First-principles data

## YSeH (P-6m2), +1.5% (0001) biaxial strain, out-of-plane dimension fixed
PBE results
static dielectric constant ε_0: 15

## ordered Sn0.5Si0.5O2 (I41md), +1.2% biaxial strain parallel to (001)
r²SCAN results
strain perpendicular to the (001) plane: -0.605 %